Simulation summary

compound; space group; theory; Debye temperature from elastic constants [K]; measured
CuAl3; P4/mmm; EAM (force field); 522.6; -
hcp Ni; P63/mmc; EAM (force field); 428.5; Ni (fcc, Fm-3m): Debye temperature 375 K